Calculated properties

crystal  symmetry  case  experiment  functional  remark  result
(010) ordered Pb₂CdS₁.₅Se₁.₅ surface  C2/m, No. 12  t_film = 12.4 Å  -  MS1  -  calculated direct gap E_g,dir 1.427 eV
ZnRh₉W₂  P4/mmm, No. 123  Pd atom occupying a Rh lattice site (PdRh) (site 4 of 4), 5.56% Pd doping  -  GGA-PBEsol  -  electronic DOS in a window of about ±0.4 eV centered on the Fermi energy 0.766 states/eV per atom
ordered Si₀.₅Sn₀.₅  Pmm2, No. 25  C atom occupying a Sn lattice site (CSn) (site 4 of 6), 4.17% C doping  -  r²SCAN  -  lattice parameter along the a axis 4.172 Å; lattice parameter b 4.208 Å; unit cell dimension c 17.89 Å; average distance from the dopant site to its 4 nearest neighbors 2.258 Å; relative change in mean atomic volume -3.132 %
(101̄0) SnCdYb surface  P6̄2m, No. 189  t_film = 19.4 Å  -  HSE  doubtful  electronic DOS in a window of about ±0.2 eV centered on the Fermi energy 0.239 states/eV per atom
(001) Rh₂Mo surface  Pnma, No. 62  t_film = 16.4 Å  bulk Rh2Mo (ε, hexagonal, P63/mmc): band gap = 0 eV (a metal, no gap)  HISS  -  calculated energy gap 0.0 eV
AlGa₆AsSb₆  R3m, No. 160  neutral Sb-on-Ga antisite defect (SbGa) (site 2 of 6), pure-element reservoirs, 42-atom supercell  -  HSE  doubtful: it includes the strain energy of another functional's geometry  defect formation enthalpy ΔH_f 2.2 eV
ordered Mg₀.₂Zn₀.₈S₀.₈Te₀.₂  R3m, No. 160  -  -  GGA-PBEsol  -  bulk modulus K 66 GPa
(110) AlAu₂Ti surface  Fm3̄m, No. 225  t_film = 11.3 Å  -  r2SCAN+SOC  -  calculated energy gap 0.0 eV
(110) AlMn₂W surface  Fm3̄m, No. 225  t_film = 6.2 Å  -  r²SCAN  -  electronic DOS in a window of about ±0.2 eV centered on the Fermi energy 0.600 states/eV per atom; DOS spin polarization near E_F -42.87 %; maximum atom-resolved spin moment 2.871 μB
AlWO₄  C2/m, No. 12  Ir atom occupying a W lattice site (IrW), 1 in every 6 substituted  -  r2SCAN+D3(BJ)-ATM  -  total magnetization of the cell 1 μB; maximum atom-resolved spin moment 0.471 μB
Zr₆N  C2/m, No. 12  C atom occupying a N lattice site (CN), 1 in every 4 substituted  -  optPBE-vdW  -  electronic DOS in a window of about ±0.4 eV centered on the Fermi energy 0.974 states/eV per atom
ordered InAs₀.₅Sb₀.₅  I4̄2d, No. 122  -  -  GGA-PBEsol  -  elastic modulus C44 30.94 GPa; Voigt-Reuss-Hill Poisson ratio ν_VRH 0.294; empirical Vickers hardness estimate 3.505 GPa; longitudinal sound velocity v_l (polycrystalline) 3.752 km s⁻¹; polycrystalline shear wave velocity 2.026 km s⁻¹; elastic Debye temperature θ_D 213.6 K
(100) SnPd₂BaSb surface  P4/nmm, No. 129  t_film = 9.3 Å  -  r²SCAN  -  E_surf 0.8 J m-2
YInSe3  R3m  -  -  DFT-LDA  -  CBM effective mass 0.16 m_e
Al₃Ag₇Ca₂  P2/m, No. 10  -  -  GGA-PBEsol  -  electronic DOS in a window of about ±0.4 eV centered on the Fermi energy 0.409 states/eV per atom
CaAlSiO4F  C2/c  -  -  HSE  -  bulk modulus K 137 GPa
ordered NiSe₁.₅S₀.₅  C2/m, No. 12  sheet, layer number N = 1  -  r2SCAN+rVV10  doubtful: it includes the strain energy of another functional's geometry  formation energy -0.3 eV atom⁻¹
La2AuZn4Al3  P-4m2  Cd substituting for Al (5-fold site), 1 in 12  -  r²SCAN  -  lattice parameter along the a axis 4.373 Å; unit cell dimension c 10.59 Å; average distance from the dopant site to its 5 nearest neighbors 2.661 Å; relative change in mean atomic volume 0.902 %
BiInAu₂  P6̄m2, No. 187  -  -  vdW-DF-cx  -  electronic DOS in a window of about ±0.4 eV centered on the Fermi energy 0.387 states/eV per atom
BiGaRbH  P3m1, No. 156  neutral Ga vacancy (VGa), supercell of 36 atoms  -  r²SCAN  -  mean outward relaxation of the nearest neighbours around the defect -1.266 Å; maximum atomic displacement in the host lattice 1.819 Å
MgHg3SeTe3  R3m  (11-20) surface, 9.1 Å film  -  r2SCAN+D4  doubtful: it includes the strain energy of another functional's geometry  E_surf 0.3 J m-2
Pt3Cu  P4/mmm  (110) surface, 3.9 Å film  -  vdW-DF2  doubtful  electronic DOS in a window of about ±0.2 eV centered on the Fermi energy 1.694 states/eV per atom
Co₃Ti₂Si  P6₃/mmc, No. 194  -  -  r²SCAN  -  lattice parameter along the a axis 4.784 Å; unit cell dimension c 7.296 Å; ρ 6.904 g/cm3; ⟨d_NN⟩ 2.419 Å; shortest interatomic distance 2.309 Å
(112̄0) Al₂Ga₃N₃P₂ surface  R3m, No. 160  t_film = 5.1 Å  -  GGA-PBEsol  -  ionisation energy 5.2 eV